Calculations on the reaction CH3* + H* → CH4(g) (recombinative desorption) at an adatom and the nearest rest atom (N-CH3 and In-H) on otherwise H-terminated InN(0001)-(2×2) with N adatoms (1.30 nm² supercell) with HSE06-D3(BJ)//r²SCAN+rVV10 (remark: not checked against measurements; a structure isn't fully relaxed) yield a ΔE to the non-interacting products (reaction energy) of 1.73 eV and a desorption energy of the gaseous product of 0.29 eV.
Calculations on the dissociation of adsorbed SiH2I2 into adsorbed SiH2I and I on Co/Si-terminated CoSi(100) with 20.5 preadsorbed Co atoms per nm² (supercell area of 1.17 nm²) with rev-vdW-DF2 (remark: not checked against measurements; an adsorbed state may be short-lived; it may split as it lands) yield a ΔE_rxn (species adsorbed separately) of -2.57 eV.